First-principles data

ordered ZnSe₀.₅Te₀.₅ [Cm], (010)-oriented surface, 10.4 Å film by r2SCAN → computed minimum direct energy gap 2.224 eV [expt.: bulk ZnSe0.5Te0.5 (alloy, F-43m): band gap 2.12 eV]
FrMnBr₃ [P6₃/mmc] by HSE06 (remark: not the ground state) → largest on-site spin moment 4.660 μ_B
TaRh₂ [P6₃/mmc], neutral rhodium vacancy (11-fold site), 36-atom cell by r2SCAN → average displacement of first-nearest-neighbor atoms away from the defect site -0.113 Å, largest host-atom relaxation distance 0.291 Å
LaRhSn [P-62m], (10-10)-oriented surface, 6.4 Å film by PBEsol → D(E) averaged from about 0.2 eV below to about 0.2 eV above EF 0.707 states/eV per atom
Sr₂LaAg₆ [P6/mmm] by SevenNet-0 (machine-learned potential) → c44 17.27 GPa, ν (Hill average) 0.334, longitudinal sound speed in the polycrystalline material 3.293 km/s, shear sound speed (polycrystalline) 1.645 km/s, Debye temperature ΘD from the average sound velocity 184.4 K
HgGeSb₂ [I-42d] by r2SCAN+SOC (remark: doubtful: it includes the strain energy of another functional's geometry) → ΔHf 0.05 eV per atom
ordered GaAs₀.₅Sb₀.₅ [I-42d], (110)-oriented surface, 6.3 Å film by HSE06 → computed minimum direct energy gap 0.992 eV [expt.: bulk GaAs0.5Sb0.5 (alloy, F-43m): band gap 0.81 eV]
Ti5Ru6Zn [C2/m], Hf substituting for Ti (site 2 of 3), 1 in 10 by HSE06 (remark: doubtful: it includes the strain energy of another functional's geometry) → substitutional energy 0.18 eV
zircon-type ScVO₄ [I4₁/amd], lithium at the scandium position, 1 in 6 by RS-DDH (remark: doubtful) → net spin magnetic moment per cell 2 μ_B
TiNb2WAl12 [Cmm2], neutral Nb-on-Al antisite (next to 8 Al, 3 Nb and 1 W), 48-atom cell by r2SCAN → average displacement of first-nearest-neighbor atoms away from the defect site 0.027 Å, largest host-atom relaxation distance 0.087 Å
antiferroelectric NaCN, (001)-oriented surface, 9.7 Å film by HISS → computed band gap 7.00 eV
Ta5Nb2C7 [R-3m], B substituting for C (site 2 of 4), 14.3% B by r2SCAN+SOC → D(E) averaged from about 0.4 eV below to about 0.4 eV above EF 0.314 states/eV per atom
GaSb [P4₂/mnm], (001)-oriented surface, 8.7 Å film by LAK → ionization potential (IP) 4.97 eV [expt.: GaSb (F-43m): ionisation energy 4.91 eV]
Y₂RuIr₃Ga₄ [P-4m2] by r2SCAN+SOC → D(E) averaged from about 0.4 eV below to about 0.4 eV above EF 0.470 states/eV per atom
Ru₅Rh₃Co₄ [P3m1], nickel at the cobalt position (next to 6 Co, 3 Rh and 3 Ru), 25% Ni by PBEsol → D(E) averaged from about 0.4 eV below to about 0.4 eV above EF 1.115 states/eV per atom, spin polarization around the Fermi energy -7.59 %, net spin magnetic moment per cell 4.467 μ_B, largest on-site spin moment 1.711 μ_B
HfVS2Se2, sheet by r2SCAN → D(E) averaged from about 0.4 eV below to about 0.4 eV above EF 0.362 states/eV per atom, spin polarization around the Fermi energy 78.65 %, largest on-site spin moment 1.351 μ_B
ordered Ba₀.₅Sr₀.₅F [R-3m], (11-20)-oriented surface, 6.6 Å film by r2SCAN → D(E) averaged from about 0.2 eV below to about 0.2 eV above EF 0.315 states/eV per atom
Cu₂SnS₃ [Fdd2], (010)-oriented surface, 11.4 Å film by PET-OMat-S (machine-learned potential) → specific surface energy 0.39 J/m²
1T-PtSe₂ [P-3m1], tin at the platinum position, 1 in 9 by HSE06+D3(BJ) (remark: doubtful: it includes the strain energy of another functional's geometry) → substitutional energy 0.40 eV
Rb2HgGeSe4 [I-4], (100) surface, 3.9 Å film by PBEsol → EA 3.76 eV
ordered Sr₀.₅Ca₀.₅Ni₂Sn [P-6m2], neutral strontium vacancy, 32-atom cell by r2SCAN → D(E) averaged from about 0.4 eV below to about 0.4 eV above EF 0.644 states/eV per atom
Sr2CuO3 [Immm], Na substituting for Sr, 1 in 10 by PBEsol → substitutional energy 2.92 eV
Hf₄Mn₂FeCo₅ [C2/m] by HSE06 → D(E) averaged from about 0.4 eV below to about 0.4 eV above EF 0.371 states/eV per atom, spin polarization around the Fermi energy 4.25 %, largest on-site spin moment 3.240 μ_B
CuAl₅ [Pmmm], (110)-oriented surface, 11.2 Å film by rev-vdW-DF2 → computed band gap 0.00 eV